Formula; Case; Method; Remark; Conduction-band offset from the electrode Fermi level (P away from the interface) [eV]; n-type SBH (polarization into the interface) [eV]; Hole Schottky barrier height with polarization pointing away from the interface [eV]; p-type Schottky barrier with polarisation pointing towards the interface [eV]
a shorted capacitor of polar (Pca21) ZrO2 (111) between Ag(111) electrodes; 6 cation planes thick, fcc Ag strained to fit the film, abrupt single-domain model, polarization counted from cubic fluorite; RPBE on r2SCAN+rVV10 geometries; "the same calculation in HSE06 missed its lab check; the electrode is strained by up to 6.2%"; 1.46; 1.01; 2.48; 2.94
shorted MIM capacitor with a wurtzite AlN(0001) dielectric and Pt(111) electrodes; 8 cation planes thick, fcc Pt strained to fit the film, abrupt single-domain model, with 1 N added for each outermost cation at its top interface, polarized toward the top interface; r2SCAN+rVV10; "the same calculation in HSE06 missed its lab check; an electrode reconstructed"; 3.43; 2.29; 1.47; 2.60
tetragonal-phase (P4mm) BaTiO3 (001) capacitor with a SrO-ended SrRuO3(001) lower electrode and an Al(001) upper electrode, shorted; film 17 cation planes thick, TiO2-terminated, cubic perovskite SrRuO3 and fcc Al both strained to fit the film, abrupt interfaces and a single domain, polarized downward; PBEsol on r2SCAN+rVV10 geometries; "the same calculation in HSE06 missed its lab check; an electrode reconstructed; sensitive to spin; carriers spilled into the film in r2SCAN+rVV10, so barriers and fields reflect a pinned band edge, not the interface"; -0.30; 0.04; 2.13; 1.79
a shorted capacitor of polar (Pca21) Hf0.5Zr0.5O2 (111) between Rh(111) electrodes; 6 cation planes thick, ordered alloy, fcc Rh strained to fit the film, abrupt single-domain model, polarization counted from cubic fluorite, with 1 O removed for each outermost cation at its top interface, polarized toward the top interface; HSE06 band edges on the r2SCAN+rVV10 line-up; this method missed its lab check; 2.32; 1.77; 3.41; 3.96
shorted FeCAP made of (001)-oriented Pca21 Hf0.5Zr0.5O2 and Mo(110) electrodes; 8 cation planes thick, ordered alloy, bcc Mo strained to fit the film, abrupt single-domain model, polarization counted from cubic fluorite, with Mg in place of all the outermost cations and 1 O removed for each outermost cation at its top interface, polarized toward the top interface; HSE06 band edges on the r2SCAN+rVV10 line-up; "this method missed its lab check; the film became distorted at an interface"; 2.11; 2.73; 3.65; 3.04
zero-bias junction of w-Al0.86B0.14N(0001) with Si-terminated CoSi2(111) on both sides; 8 cation planes, zigzag-chain alloy, strained fluorite-type CoSi2 electrodes, atomically sharp interfaces, single domain; RPBE on r2SCAN+rVV10 geometries; "the same calculation in HSE06 missed its lab check; the electrode is strained by up to 7.1%; an electrode reconstructed"; 2.37; 2.64; 2.21; 1.94
shorted FeCAP made of (001)-oriented Pca21 ZrO2 and Mo(110) electrodes; 8 cation planes thick, bcc Mo strained to fit the film, abrupt single-domain model, polarization counted from cubic fluorite, with 1/2 O added for each outermost cation at its top interface, polarized toward the top interface; RPBE on r2SCAN+rVV10 geometries; the same calculation in HSE06 missed its lab check; 1.23; 1.21; 2.72; 2.74
a shorted capacitor of wurtzite ZnO (0001) between Re(0001) electrodes; 8 cation planes thick, hcp Re strained to fit the film, single domain; LDA on r2SCAN+rVV10 geometries; "the same calculation in HSE06 missed its lab check; an interface reacted; a band edge is near the Fermi level in r2SCAN+rVV10, so carriers may spill into the film"; -0.94; -0.24; 1.69; 0.99
shorted capacitor of polar (Pca21) Hf0.5Zr0.5O2 (001) on Ti-ended TiN(111) and under Ta-ended TaN(111); 8 cation planes thick, ordered alloy, rock-salt TiN and rock-salt TaN strained to fit the film, abrupt single-domain model, polarization counted from cubic fluorite, polarized away from the top interface; PBEsol on r2SCAN+rVV10 geometries; "the same calculation in HSE06 missed its lab check; an electrode reconstructed; the film became distorted at an interface"; 0.83; 0.28; 3.18; 3.73
wurtzite-structured Ga0.67Sc0.33N(0001) thin film with boron-terminated ZrB2(0001) top and bottom electrodes shorted together; monodomain layer 8 cation planes thick, lower-fraction cation ordered into zigzag chains, abrupt junctions, ZrB2 (AlB2 prototype) strained to be commensurate with the layer; RPBE on r2SCAN+rVV10 geometries; the same calculation in HSE06 missed its lab check; 1.17; 2.08; 2.02; 1.11
zero-bias junction of w-Al0.67Sc0.33N(0001) with Ti-terminated TiN(111) on both sides; 8 cation planes thick, ordered alloy with zigzag chains of the rarer cation, rock-salt TiN strained to fit the film, single domain, with Mg in place of all the outermost cations at its top interface, polarized toward the top interface; HSE06 band edges on the r2SCAN+rVV10 line-up; "this method missed its lab check; the electrode is strained by up to 5.6%; an interface reacted"; 0.87; 1.58; 3.29; 2.58